First-principles data

Cu6ZnGe [P-6m2, hexagonal] / LDA / density of states within about 0.2 eV of the Fermi level: 0.287 states/eV per atom
Zn3IrAu2 [P4/mmm, tetragonal] / r2SCAN / density of states within about 0.2 eV of the Fermi level: 0.223 states/eV per atom
PdIn [P6/mmm, hexagonal] / HSEsol / density of states within about 0.2 eV of the Fermi level: 0.348 states/eV per atom
TiRuPdGa [I-4m2, tetragonal] / rSCAN / density of states within about 0.2 eV of the Fermi level: 0.300 states/eV per atom / mean Fermi velocity: 5.810 10⁵ m/s
TaV4Mo3 [P4/mmm] / PBEsol+SOC / density of states within about 0.2 eV of the Fermi level: 1.074 states/eV per atom
Ni2CuSn [I4/mmm, tetragonal] / PBEsol / density of states within about 0.2 eV of the Fermi level: 0.565 states/eV per atom / mean Fermi velocity: 5.198 10⁵ m/s / shear modulus (Hill average): 53.36 GPa / Young's modulus (Hill average): 145.2 GPa / elastic constant C11: 236.4 GPa / elastic constant C12: 118.6 GPa
ScRuGa [P-62m] / r2SCAN+SOC / density of states within about 0.2 eV of the Fermi level: 0.505 states/eV per atom
NiZnGaAl [F-43m, cubic] / HSE06 / density of states within about 0.2 eV of the Fermi level: 0.377 states/eV per atom / mean Fermi velocity: 7.946 10⁵ m/s
SrMgAu2Si2 [P-3m1, trigonal], on the lattice of SrMgCu2Si2 / LDA / density of states within about 0.2 eV of the Fermi level: 0.336 states/eV per atom
Ba2AgSi [R3m, rhombohedral] / r2SCAN / density of states within about 0.2 eV of the Fermi level: 0.552 states/eV per atom / mean Fermi velocity: 3.138 10⁵ m/s / Drude plasma energy (mean over directions): 1.900 eV / Drude plasma energy (in the basal plane): 2.236 eV / Drude plasma energy (along c): 0.908 eV / resistivity times mean free path, ρλ (mean over directions): 45.56 10⁻¹⁶ Ω m²
AgV2Ga4 [I4/mmm] / r2SCAN+rVV10 / density of states within about 0.2 eV of the Fermi level: 0.489 states/eV per atom
In4GaN2Sb3 [R3m, rhombohedral] / LDA (remark: doubtful) / density of states within about 0.2 eV of the Fermi level: 0.231 states/eV per atom
L12 Ni3Ge / LDA / density of states within about 0.2 eV of the Fermi level: 0.556 states/eV per atom / mean Fermi velocity: 1.489 10⁵ m/s
Ni3In2Ge [P6/mmm, hexagonal], on the lattice of Ni3In2Sn / LDA / density of states within about 0.2 eV of the Fermi level: 0.656 states/eV per atom / largest spin moment on one atom: 0.000 μB
BaNi2Si [Pmmn] / HSE06 / density of states within about 0.2 eV of the Fermi level: 0.299 states/eV per atom / shear modulus (Hill average): 21.90 GPa / Young's modulus (Hill average): 59.21 GPa / Poisson's ratio (Hill average): 0.352 / longitudinal speed of sound in a polycrystal: 4.010 km/s / transverse speed of sound in a polycrystal: 1.916 km/s
ordered Si0.5Ge0.1Sn0.4 [R3m, rhombohedral] / r2SCAN-L / density of states within about 0.2 eV of the Fermi level: 0.026 states/eV per atom